First-principles data

We ran mBEEF on a (110)-oriented Cu1 Ga1 Y2 surface (P4/mmm, tetragonal) (slab thickness = 9.7 Å) (remark: doubtful: it includes the strain energy of another functional's geometry) and found that its surface energy is 1.07 J/m^2.
When a (010)-oriented O7 Sc2 Zr2 surface (C2/m, monoclinic) (slab thickness = 4.4 Å) is calculated with r²SCAN, the surface energy is 1.24 J/m^2.
When Rb2Li2ZnCdSe4 (C222) is calculated with SCAN+rVV10, the hole effective mass (harmonic mean over directions) is 0.685 m_e.
When a (10-10)-oriented Cl6 Sr1 Th1 surface (R-3, rhombohedral) (slab thickness = 7.8 Å) is calculated with HSE, the theoretical VBM–CBM gap is 5.79 eV.
We ran DFT-LDA on a (100)-oriented Cu5 Ni1 surface (C2/m, monoclinic) (slab thickness = 15.0 Å) and found that its work function φ is 4.53 eV.
We ran r2SCAN+rVV10 on a neutral tellurium vacancy defect in N2 Rb2 Te1 (C2/c, monoclinic) (30-atom supercell, elemental reference states) (remark: doubtful: it includes the strain energy of another functional's geometry) and found that its formation enthalpy is 3.65 eV.
We ran GGA-PBEsol on Mn1 Ni5 Pt6 (P2/m, monoclinic) and found that its closest atom–atom distance is 2.597 angstrom.
We ran r²SCAN on neutral gold on the tellurium site in Au1 Cs1 Se2 Te1 (C2/c, monoclinic) (30 atoms per supercell) and found that its mean outward NN displacement Δr around the defect is 0.174 angstrom and its greatest distance moved by any host atom is 0.403 angstrom.
We ran GGA-PBEsol on a (010)-oriented Li1 S1 Sb1 surface (P2_1/m, monoclinic) (slab thickness = 6.5 Å) and found that its work function φ is 4.40 eV.
When phosphorus-site oxygen (next to 4 In) in Ga5 In2 P3 Sb4 (Cm, monoclinic) (on 1 of 9 sublattice sites) is calculated with SevenNet-0 (machine-learned potential), the substitutional energy is -1.23 eV.
When the (110) surface of half-Heusler VRuSb (F-43m) (8.4 Å film) is calculated with HISS (remark: doubtful: it includes the strain energy of another functional's geometry), the surface energy is 1.89 J/m^2.
When Bi2 Ca1 Cd1 N1 P1 Sr4 (P4mm, tetragonal) is calculated with rev-vdW-DF2 (remark: doubtful: it includes the strain energy of another functional's geometry), the heat of formation is -0.85 eV/atom.